First-principles data

Within r²SCAN+rVV10, CF2 adsorbed on α-quartz SiO2(0001) with 9.7 geminal silanols per nm² (coverage 0.70 per nm², reacted: CHOF2 (with OH from the surface, on Si)) (remark: this method missed its lab check; other products may be lower) is found to have an E_ads for reactive adsorption from the gas phase (negative if exothermic) of -1.34 eV.